Computed values

Si at the Σ5 (001) twist grain boundary in bcc W, solute coverage of one atom per 1.00 nm²
functional: r2SCAN
remark: not checked against measurements
surface segregation energy from a substitutional site in bulk W, solute at its most stable site on either fracture surface (negative if bound): -2.98 eV